Calculated properties

| formula | symmetry | case | functional | remark | substitution energy [eV] |
|---|---|---|---|---|---|
| In5Ga2As7 | Cm | point defect Ge(Ga) (site 1 of 2), 1 in 6 | mBEEF | doubtful: it includes the strain energy of another functional's geometry | 1.03 |
| Ta2CrCo3 | R-3m | Ni substituting for Co, 1 in 12 | PBEsol | - | 0.15 |
| orthorhombic SrCuO2 | - | point defect Y(Sr), 1 in 8 | SevenNet-0 (machine-learned potential) | - | -1.65 |
| In2Al5As7 | R3m | point defect Hg(In) (site 1 of 2), 1 in 6 | r2SCAN+rVV10 | doubtful: it includes the strain energy of another functional's geometry | 1.48 |
| A15 Nb3Au | - | point defect W(Nb), 1 in 24 | PBEsol | - | 0.63 |
| D022 VAl3 | I4/mmm | Re substituting for Al (site 2 of 2), 1 in 27 | PBEsol | - | 1.52 |
| NiAs-type PtSn | - | point defect Ti(Pt), 1 in 16 | HSE06 | doubtful: it includes the strain energy of another functional's geometry | 1.55 |
| CdHg3Zn4Te8 | Pmm2 | point defect In(Hg) (site 2 of 2), 1 in 6 | PET-OMAD-S (machine-learned potential) | - | -0.22 |
| alpha-bismuth triselenide | - | point defect Cl(Se) (6-fold site), 1 in 21 | r2SCAN+D3(BJ) | - | -0.22 |
| NbRhSi | Pnma | Pt substituting for Rh, 1 in 8 | SevenNet-0 (machine-learned potential) | - | 0.06 |
| RbScGeBr6 | P312 | Cd substituting for Sc, 1 in 6 | PBEsol | - | 4.75 |
| ThBrCl | P21/m | point defect S(Br), 1 in 8 | r2SCAN+D3(BJ) | - | 0.05 |
| Ga3PAsSb | P3m1 | point defect Se(P) (site 1 of 2), 1 in 8 | LDA | doubtful: it includes the strain energy of another functional's geometry | 0.06 |
| wolframite-type ScTaO4 | P2/c | Re substituting for Ta, 1 in 4 | r²SCAN | - | 5.93 |
| Pb2HfSnO6 | R3 | point defect Ga(Pb) (site 1 of 2), 1 in 6 | r²SCAN | - | 1.18 |
| Ca2Au3InGa4 | P-4m2 | point defect Al(In), 1 in 4 | r2SCAN+SOC | doubtful: it includes the strain energy of another functional's geometry | -0.21 |
| Ti6Al2N | Fm-3m | point defect Zr(Ti), 1 in 24 | r²SCAN | doubtful: the cells may differ in a second way, such as a distortion that only some of them made, so their differences needn't come from the stated change | 0.15 |
| cubic aluminium antimonide | - | point defect Nb(Al), 1 in 16 | LDA | - | 2.80 |
| Pt3Au | C2/m | Ag substituting for Au, 1 in 9 | HSE06 | - | -0.25 |
| CaAl2Se4 | Cccm | point defect In(Al), 1 in 12 | PBEsol | - | 1.08 |
| Ti5Ge2Si | Fmmm | point defect In(Si), 1 in 4 | PBEsol | - | 1.65 |
| orthorhombic perovskite lanthanum gallium oxide | - | point defect Al(Ga), 1 in 8 | vdW-DF3-opt1 | doubtful: it includes the strain energy of another functional's geometry | -3.29 |
| Sc5S6 | C2/m | point defect Y(Sc) (site 3 of 3), 1 in 15 | r²SCAN | - | -0.20 |
| K2CaMgAs2 | P-4m2 | point defect Sn(As), 1 in 8 | PBEsol | - | 1.95 |
| Ta2W3TiC6 | P4mm | point defect Si(C) (next to 4 Ta and 2 W), 1 in 24 | r²SCAN | - | 4.02 |
| ZrCl2I2 | P2/c | point defect S(Cl), 1 in 12 | r2SCAN+D3(BJ) | - | 2.07 |
| AlB2-type MgB2 | P6/mmm | Nb substituting for Mg, 1 in 8 | AM05 | doubtful: it includes the strain energy of another functional's geometry | -1.81 |
| Ca2VO3 | Immm | N substituting for O (site 1 of 2), 1 in 24 | r²SCAN | - | 3.73 |
| TaCrGaC | P-3m1 | point defect Se(C) (next to 6 Cr), 1 in 8 | PBEsol | - | 2.08 |
| MgIrP | P21/c | Rh substituting for Ir, 1 in 8 | r²SCAN | - | -0.30 |
| ordered HgS0.5Te0.5 | I-42d | point defect Se(S), 1 in 8 | HSE06 | - | -0.17 |
| Ta4Mo3 | I4/mmm | point defect Zr(Ta) (14-fold site), 1 in 20 | r²SCAN | - | 0.74 |